DFT results

r²SCAN on r²SCAN+rVV10 geometries gives a substrate-free ZrO₂ film with a thickness of 6 cation layers, cut parallel to the (111) plane of the polar Pca21 crystal (P ∥ c, 1 OH⁻ (positive face) and 1 H⁺ (negative face) per 46 Å² cell, with 2 Y in place of Zr and 1 missing O, dopants in the +P face's outermost cation layer) (remark: the same calculation in r2SCAN+rVV10 missed its lab check; includes a lasting rearrangement of the host) an E_seg(Y) relative to the slab's central layers (negative means segregation is preferred) of -1.009 eV per Y.